Simulation summary

According to r²SCAN + Boltzmann transport with a constant mean free path, Bi7Cu4S12 [C2/m] (structure optimized with r2SCAN, axes chosen so that a > c > b) (remark: this method missed its lab check; a component's sign depends on the scattering that is assumed; so anisotropic that a polycrystal's value can lie far from the mean) has an ordinary weak-field Hall coefficient at 295 K (negative if electron-like) (averaged over directions) of -75.6 ×10⁻¹⁰ m³/C. At the r²SCAN + Boltzmann transport with a constant relaxation time level, Rh2MoO6 [P4_2/mnm] (crystal structure from r2SCAN) (remark: this method missed its lab check on Hall coefficients for a constant mean free path; it has a gap, or nearly one, in some functional, so may be no metal; the mean Hall coefficient's sign depends on the scattering that is assumed) shows an ordinary weak-field Hall coefficient at 295 K (negative if electron-like) (field along a) of -20.5 ×10⁻¹⁰ m³/C, an ordinary weak-field Hall coefficient at 295 K (negative if electron-like) (field along c) of -16.4 ×10⁻¹⁰ m³/C and an ordinary weak-field Hall coefficient at 295 K (negative if electron-like) (averaged over directions) of -19.1 ×10⁻¹⁰ m³/C. At the PBEsol + Boltzmann transport with a constant mean free path level, SnNbS2 [P6_3/mmc] (crystal structure from r2SCAN) (remark: the same calculation in r2SCAN missed its lab check; the mean Hall coefficient's sign depends on the scattering that is assumed; so anisotropic that a polycrystal's value can lie far from the mean) shows an ordinary weak-field Hall coefficient at 295 K (negative if electron-like) (field along a) of 0.927 ×10⁻¹⁰ m³/C, an ordinary weak-field Hall coefficient at 295 K (negative if electron-like) (field along c) of 0.824 ×10⁻¹⁰ m³/C and an ordinary weak-field Hall coefficient at 295 K (negative if electron-like) (averaged over directions) of 0.892 ×10⁻¹⁰ m³/C. According to HSE06 + Boltzmann transport with a constant relaxation time, LuAgSi [P-62m] (crystal structure from r2SCAN) (remark: the same calculation in r2SCAN missed its lab check on Hall coefficients for a constant mean free path; so anisotropic that a polycrystal's value can lie far from the mean) has an ordinary weak-field Hall coefficient at 295 K (negative if electron-like) (field along a) of -60.2 ×10⁻¹⁰ m³/C, an ordinary weak-field Hall coefficient at 295 K (negative if electron-like) (field along c) of 85.8 ×10⁻¹⁰ m³/C and an ordinary weak-field Hall coefficient at 295 K (negative if electron-like) (averaged over directions) of -11.5 ×10⁻¹⁰ m³/C. According to r²SCAN + Boltzmann transport with electron-phonon scattering, CaGe [Cmcm] (axis convention c < a < b) (remark: this method missed its lab check on Hall coefficients for a constant mean free path; so anisotropic that a polycrystal's value can lie far from the mean; the functionals disagree on the Hall coefficient's sign) has an ordinary weak-field Hall coefficient at 295 K (negative if electron-like) (field along a) of -8.65 ×10⁻¹⁰ m³/C, an ordinary weak-field Hall coefficient at 295 K (negative if electron-like) (field along b) of 11.6 ×10⁻¹⁰ m³/C, an ordinary weak-field Hall coefficient at 295 K (negative if electron-like) (field along c) of 1.26 ×10⁻¹⁰ m³/C, an ordinary weak-field Hall coefficient at 295 K (negative if electron-like) (averaged over directions) of 1.41 ×10⁻¹⁰ m³/C and a phonon-limited Hall mobility at 295 K (from the means over directions) of 4.0 cm²/(V s). According to HSE06 + Boltzmann transport with a constant relaxation time, LaNi2Sn2 [P4/nmm] (crystal structure from r2SCAN) (remark: the same calculation in r2SCAN missed its lab check on Hall coefficients for a constant mean free path) has an ordinary weak-field Hall coefficient at 295 K (negative if electron-like) (field along a) of 2.80 ×10⁻¹⁰ m³/C, an ordinary weak-field Hall coefficient at 295 K (negative if electron-like) (field along c) of -1.41 ×10⁻¹⁰ m³/C and an ordinary weak-field Hall coefficient at 295 K (negative if electron-like) (averaged over directions) of 1.39 ×10⁻¹⁰ m³/C. According to LAK + Boltzmann transport with a constant mean free path, beta-Ni3Sb (crystal structure from r2SCAN) (remark: the same calculation in r2SCAN missed its lab check; the lattice has imaginary phonons at 295 K in one or more functionals) has an ordinary weak-field Hall coefficient at 295 K (negative if electron-like) of 0.152 ×10⁻¹⁰ m³/C. According to HSE06 + Boltzmann transport with a constant relaxation time, LaNi2In [Pmma] (r2SCAN structure, axes b < a < c) (remark: the same calculation in r2SCAN missed its lab check on Hall coefficients for a constant mean free path) has an ordinary weak-field Hall coefficient at 295 K (negative if electron-like) (field along a) of 0.842 ×10⁻¹⁰ m³/C, an ordinary weak-field Hall coefficient at 295 K (negative if electron-like) (field along b) of -6.31 ×10⁻¹⁰ m³/C, an ordinary weak-field Hall coefficient at 295 K (negative if electron-like) (field along c) of -0.163 ×10⁻¹⁰ m³/C and an ordinary weak-field Hall coefficient at 295 K (negative if electron-like) (averaged over directions) of -1.88 ×10⁻¹⁰ m³/C. At the r²SCAN + Boltzmann transport with a constant relaxation time level, β-Ta2H (r2SCAN-optimized geometry with lattice parameters a < b < c) (remark: this method missed its lab check on Hall coefficients for a constant mean free path) shows an ordinary weak-field Hall coefficient at 295 K (negative if electron-like) (field along a) of 1.44 ×10⁻¹⁰ m³/C, an ordinary weak-field Hall coefficient at 295 K (negative if electron-like) (field along b) of 1.01 ×10⁻¹⁰ m³/C, an ordinary weak-field Hall coefficient at 295 K (negative if electron-like) (field along c) of 0.378 ×10⁻¹⁰ m³/C and an ordinary weak-field Hall coefficient at 295 K (negative if electron-like) (averaged over directions) of 0.944 ×10⁻¹⁰ m³/C. At the LAK + Boltzmann transport with a constant relaxation time level, NbNiTe5 [Cmcm] (r2SCAN-optimized geometry with lattice parameters a < b < c) (remark: the same calculation in r2SCAN missed its lab check on Hall coefficients for a constant mean free path; without dispersion, so weakly bound layers or chains may lie too far apart; a component's sign depends on the scattering that is assumed; so anisotropic that a polycrystal's value can lie far from the mean) shows an ordinary weak-field Hall coefficient at 295 K (negative if electron-like) (field along a) of -29.1 ×10⁻¹⁰ m³/C, an ordinary weak-field Hall coefficient at 295 K (negative if electron-like) (field along b) of 5.11 ×10⁻¹⁰ m³/C, an ordinary weak-field Hall coefficient at 295 K (negative if electron-like) (field along c) of -1.02 ×10⁻¹⁰ m³/C and an ordinary weak-field Hall coefficient at 295 K (negative if electron-like) (averaged over directions) of -8.33 ×10⁻¹⁰ m³/C. At the HSE06 + Boltzmann transport with a constant relaxation time level, Ca2Pd3Ge [R-3m] (crystal structure from r2SCAN) (remark: the same calculation in r2SCAN missed its lab check on Hall coefficients for a constant mean free path; a component's sign depends on the scattering that is assumed) shows an ordinary weak-field Hall coefficient at 295 K (negative if electron-like) (field along a) of -1.99 ×10⁻¹⁰ m³/C, an ordinary weak-field Hall coefficient at 295 K (negative if electron-like) (field along c) of -1.74 ×10⁻¹⁰ m³/C and an ordinary weak-field Hall coefficient at 295 K (negative if electron-like) (averaged over directions) of -1.91 ×10⁻¹⁰ m³/C. At the HSE06 + Boltzmann transport with a constant relaxation time level, CaPtSi [Pnma] (r2SCAN-optimized geometry with lattice parameters b < a < c) (remark: the same calculation in r2SCAN missed its lab check on Hall coefficients for a constant mean free path; a component's sign depends on the scattering that is assumed) shows an ordinary weak-field Hall coefficient at 295 K (negative if electron-like) (field along a) of 3.36 ×10⁻¹⁰ m³/C, an ordinary weak-field Hall coefficient at 295 K (negative if electron-like) (field along b) of -1.88 ×10⁻¹⁰ m³/C, an ordinary weak-field Hall coefficient at 295 K (negative if electron-like) (field along c) of 0.929 ×10⁻¹⁰ m³/C and an ordinary weak-field Hall coefficient at 295 K (negative if electron-like) (averaged over directions) of 0.805 ×10⁻¹⁰ m³/C.